DFT results

TASK on r2SCAN geometries predicts that Sn-doped BP (F-43m, 6.25% of B sites substituted, 2.7×10²¹ cm⁻³) (non-SOC calculation, ordered array of neutral impurities, host at its undoped r2SCAN lattice constants) (remark: the same calculation in HSE06 missed its lab check; the Fermi level is uncertain) has an E_F relative to the VB edge of 1.667 eV.
LAK on r2SCAN geometries gives Al-doped ZnTe (F-43m, 6.25% of Zn sites substituted, 1.1×10²¹ cm⁻³) (non-SOC calculation, ordered array of charge-neutral dopants, undoped r2SCAN+rVV10 cell parameters) (remark: the same calculation in HSE06 missed its lab check; the sampled k-points may miss some valleys) an E_F relative to the VB edge of 2.644 eV, an upward shift of the absorption onset energy of 0.574 eV, an electron optical mass of 0.293 mₑ and an unscreened plasma frequency of 2.29 eV.
TASK on r2SCAN geometries predicts that S-doped AlP (F-43m, 7.6×10²⁰ cm⁻³, 3.12% of P sites substituted) (non-SOC calculation, ordered array of neutral impurities, host at its undoped r2SCAN lattice constants) (remark: the same calculation in HSE06 missed its lab check) has an E_F relative to the VB edge of 2.838 eV, an electron optical mass of 0.402 mₑ and an unscreened plasma frequency of 1.62 eV.
DFT-r2SCAN gives 2H-CdSe (P6₃mc) with In substituting for 2.78% of the Cd, 4.9×10²⁰ cm⁻³ (non-SOC calculation, ordered array of charge-neutral dopants, undoped r2SCAN+rVV10 cell parameters) (remark: the same calculation in HSE06 missed its lab check) an E_F relative to the VB edge of 2.098 eV, an upward shift of the absorption onset energy of 1.122 eV, an electron optical mass of 0.355 mₑ and an unscreened plasma frequency of 1.38 eV.
TASK on r2SCAN geometries gives crystalline InGaZnO4 (R3m) containing 7.7×10²⁰ cm⁻³ of substitutional B on 6.25% of the Zn positions (crystalline, separate Ga and Zn layers, periodic dopants (q = 0, site sym. m), undoped r2SCAN cell, w/o SOC) (remark: the same calculation in HSE06 missed its lab check; another form is close in energy, and other methods may prefer it) an E_F relative to the VB edge of 3.537 eV, an upward shift of the absorption onset energy of 0.869 eV, an electron optical mass of 0.405 mₑ and an unscreened plasma frequency of 1.62 eV.
DFT-r2SCAN predicts that In2O3 (Ia-3) with Hf on 1.56% of the In sites (4.8×10²⁰ cm⁻³) (periodic array of neutral dopants, site beside 6 O, at the undoped r2SCAN lattice, site symmetry 2, no spin-orbit coupling) (remark: the same calculation in HSE06 missed its lab check; another form is close in energy, and other methods may prefer it) has an E_F relative to the VB edge of 2.513 eV, an upward shift of the absorption onset energy of 0.875 eV, an electron optical mass of 0.334 mₑ and an unscreened plasma frequency of 1.40 eV.
LAK on r2SCAN geometries gives cubic In2O3 (space group Ia-3) in which Br replaces 2.08% of the O atoms (9.5×10²⁰ cm⁻³) (non-SOC calculation, ordered array of neutral impurities, host at its undoped r2SCAN lattice constants) (remark: the same calculation in HSE06 missed its lab check) an E_F relative to the VB edge of 3.110 eV, an upward shift of the absorption onset energy of 1.209 eV, an electron optical mass of 0.395 mₑ and an unscreened plasma frequency of 1.83 eV.